Simulation summary

At the r2SCAN meta-GGA level, the C_Si–S_C center in 4H-SiC (4H, q = 0, Cs symmetry) shows a mean separation of the defect's carbon atom from 3 neighbouring carbon atoms of 1.623 Å and a net spin magnetic moment of 0 Bohr magnetons.